ordered V₃Te₀.₅Se₀.₅ (Pm-3, No. 200) by r²SCAN -> computed Eg 0.00 eV
Ti₂Pt₃Zn₂ (R-3m, No. 166) by LDA (remark: doubtful: it includes the strain energy of another functional's geometry) -> formation energy from the elements -0.66 eV/atom
Ru₇IrSi₈ (Fmmm, No. 69) by HSEsol (remark: doubtful) -> DOS near EF (about ±0.4 eV) 0.155 states/eV per atom
RhPt₉Ni₂ (P4/mmm, No. 123) by r²SCAN -> DOS near EF (about ±0.4 eV) 1.207 states/eV per atom, spin polarization P close to the Fermi level -31.65 %, maximum local spin moment 1.057 Bohr magnetons
Co₄Pt₆Ni₂CuAu₃ (P1, No. 1) by EAM (force field) -> cell volume per atom 13.4 Å3/atom
NiPt (P3m1), (11-20) surface, 4.0 Å film by HSE06 (remark: doubtful: it includes the strain energy of another functional's geometry) -> surface formation energy 1.90 J m⁻²
V3Ni (Pm-3n), In substituting for Ni, 1 in 8 by LDA (remark: doubtful: it includes the strain energy of another functional's geometry) -> substitutional energy 1.64 eV
Sr₃MnN₃ (Cmcm, No. 63), zinc atom occupying a manganese lattice site (Zn(Mn)), 1 out of 4 by r²SCAN+rVV10 -> substitutional energy 1.84 eV
Ba₅Ca (Amm2, No. 38), neutral calcium vacancy (V(Ca)), cell size N_atoms = 36 by r²SCAN -> mean outward displacement of first-shell atoms from the defect site 0.015 Å, maximum change in position of a host atom 0.153 Å
FeIr3AgRh11 (P4/mmm) by r²SCAN -> DOS near EF (about ±0.4 eV) 1.141 states/eV per atom, spin polarization P close to the Fermi level -0.60 %, maximum local spin moment 3.432 Bohr magnetons
Ge₂Bi₂Se₅, bromine atom occupying a selenium lattice site (Br(Se)) (next to 3 Bi) in a sheet, with 5% bromine by TASK -> computed energy of the lowest unoccupied state relative to the highest occupied state 0.000 eV
Al₆P₄AsSb (Pm, No. 6), neutral arsenic vacancy (V(As)), 48-atom simulation cell, with respect to the elemental phases by LDA (remark: doubtful: it includes the strain energy of another functional's geometry) -> formation energy 4.02 eV
Ti₂V₂Ir (I4/mmm, No. 139) by PBEsol -> DOS near EF (about ±0.2 eV) 0.995 states/eV per atom
Fr₂MnCl₄ (I4/mmm, No. 139), bromine atom occupying a chlorine lattice site (Br(Cl)) (next to 1 Mn), 1 out of 16 by B1WC -> computed largest eigenvalue gap in the neighborhood of the Fermi level 4.727 eV, computed energy of the lowest unoccupied state relative to the highest occupied state 4.727 eV, net magnetic moment of the simulation cell (spin only) 0.000 Bohr magnetons, maximum local spin moment 4.503 Bohr magnetons
In₃Ga₅Se₄S₄ (Pm, No. 6), free-standing 2D crystal, 2-layer slab by rVV10 -> computed Eg 1.03 eV
RuCo₂Ni₂Al₅ (Cm, No. 8) by MACE-MPA-0 (machine-learned potential) -> lowest zone-center optical phonon frequency (negative if imaginary) 106.0 cm^-1
SnBiSbTe₄ (P2/m, No. 10), free-standing 2D crystal, 1L by r²SCAN+rVV10 -> computed Eg 0.83 eV
IrO2 (P42/mnm), Se substituting for Ir, 25% Se by BEEF-vdW -> DOS near EF (about ±0.4 eV) 0.502 states/eV per atom
SrSnS2 (Pmn21) by MS-B86bl (remark: doubtful: it includes the strain energy of another functional's geometry) -> formation energy from the elements -1.20 eV/atom
Fe₇Pt₆ (R-3m, No. 166), (10-11) surface, 8.1 Å thick layer by PET-OMat-S (machine-learned potential) -> surface formation energy 1.94 J m⁻²
La5Sb3Br (P63/mcm), neutral Br vacancy, 36-atom cell, from the pure elements by r²SCAN+SOC (remark: doubtful: it includes the strain energy of another functional's geometry) -> formation energy 3.52 eV
LT-TiPtGe, magnesium atom occupying a germanium lattice site (Mg(Ge)), 1 out of 8 by r²SCAN -> net magnetic moment of the simulation cell (spin only) 2 Bohr magnetons, maximum local spin moment 0.629 Bohr magnetons
ZrIn₂Ga (I4/mmm, No. 139), neutral zirconium vacancy (V(Zr)), cell size N_atoms = 36 by PBEsol -> DOS near EF (about ±0.4 eV) 0.366 states/eV per atom
Y₃Ir₂In₄ (P-6, No. 174), neutral antisite iridium on the yttrium sublattice (Ir(Y)), 27-atom simulation cell, with respect to the elemental phases by HSE06 (remark: doubtful: it includes the strain energy of another functional's geometry) -> formation energy 3.34 eV